First-principles data

DFT-r2SCAN run on Cr3Mo3Si2 in No. 155, superlattice period 1 + 1 finished: average volume per atom = 13.0 Å³/atom